Calculated properties

NaHSO4 (P21/c); r²SCAN; rms displacement at 298 K (Na, a): 0.136 Å; rms displacement at 298 K (Na, b): 0.140 Å; rms displacement at 298 K (Na, c): 0.137 Å; rms displacement at 298 K (H, a): 0.183 Å; rms displacement at 298 K (H, b): 0.148 Å; rms displacement at 298 K (H, c): 0.186 Å
monoclinic Sn$_5$Se$_7$ (C2/m); r2SCAN+rVV10; rms displacement at 298 K (Sn, a): 0.169 Å; rms displacement at 298 K (Sn, b): 0.123 Å; rms displacement at 298 K (Sn, c): 0.152 Å; rms displacement at 298 K (Se, a): 0.160 Å; rms displacement at 298 K (Se, b): 0.110 Å; rms displacement at 298 K (Se, c): 0.145 Å
monoclinic bismuth titanate; r²SCAN; rms displacement at 298 K (Bi, a): 0.101 Å; rms displacement at 298 K (Bi, b): 0.090 Å; rms displacement at 298 K (Bi, c): 0.087 Å; rms displacement at 298 K (Ti, a): 0.080 Å; rms displacement at 298 K (Ti, b): 0.071 Å; rms displacement at 298 K (Ti, c): 0.069 Å
monoclinic strontium gallate (P2$_1$/c); r²SCAN; rms displacement at 298 K (Sr, a): 0.093 Å; rms displacement at 298 K (Sr, b): 0.092 Å; rms displacement at 298 K (Sr, c): 0.084 Å; rms displacement at 298 K (Ga, a): 0.087 Å; rms displacement at 298 K (Ga, b): 0.074 Å; rms displacement at 298 K (Ga, c): 0.081 Å